First-principles data

## α-cristobalite SiO₂(101) slab bearing 4.9 single silanols (≡Si-OH) per square nanometer of surface, band of the Si-O stretch of OH bonded to Si (one mode per cell) at the reacting site after the step O-HfCl3* + MeOH → O-HfCl2(OMe)* + HCl (earlier: HfCl4 binds at O-H and loses Cl as HCl), 1.6 nm² per periodic cell
r2SCAN+rVV10 results
remark: the product may have lower forms
mean bond length ⟨r⟩ of the stretching bonds: 1.614 Å
Cartesian interatomic force constant along the bond: 28.4 eV/Å²

## Si(110) covered with hydrogen except at the reacting site, band of the Si-H stretch of SiH bonded to three Si (2 modes per cell) beside the reacting site before the step Ge2H6(g) → GeH3* + GeH3* (at two bonded surface atoms (bare Si and bare Ge)), 1.3 nm² per periodic cell
r2SCAN+rVV10 results
mean bond length ⟨r⟩ of the stretching bonds: 1.496 Å
Cartesian interatomic force constant along the bond: 15.7 eV/Å²